Simulation summary

A surface Si atom (bonded to 4 O, and to N of the adsorbate; 1.4 Å below the adsorbate-free surface's top heavy atom) beside intact adsorbed SiH(NMe2)3 on SiO2 (amorphous, dried, strained and exposed Si, free OH: 1.4/nm²) (at a coverage of 0.69/nm²) was studied in r2SCAN+rVV10 (remark: one small patch, and a learned potential made the glass; the surface is metastable, as it has a lower form; at best metastable, as a reacted form is lower), where its minimum bond distance r_min(Si–O) equals 1.70 angstrom, its largest bond length d(Si–O) equals 1.75 angstrom and its Si(surface)-N(adsorbate) bond distance equals 1.95 angstrom.
Within r2SCAN+rVV10, a Si atom (bonded to 4 O) of intact adsorbed Si(OEt)4 on bare GaAs(110) (coverage 0.74 per nm²) is found to have a minimum bond distance r_min(Si–O) of 1.61 angstrom, a largest bond length d(Si–O) of 1.66 angstrom and a vertical position with respect to the top non-H surface atom prior to adsorption of 2.3 angstrom.